First-principles data

According to RPBE-D3//r2SCAN+rVV10, SiF2 adsorbed on α-cristobalite SiO2(101) with 2.4 OSiMe3 and 2.4 OH per nm² (coverage 0.61 per nm², intact) (remark: not checked against measurements; distant slab atoms move, so it may depend on the cell's size; one of several forms of this termination; at best metastable, as a reacted form is lower in r2SCAN+rVV10) has an adsorption energy (negative if bound) of -0.40 eV.

According to HSE06-D3//r2SCAN+rVV10, Al(NMe2)3 adsorbed on hydroxylated monoclinic HfO2(-111), with 2.3 terminal OH and 2.3 bridging OH per nm² (molecular adsorbate, areal density 0.76 nm⁻²) (remark: not checked against measurements; counts from the monomer, though the vapour can be largely dimers) has an adsorption energy (negative if bound) of -3.75 eV.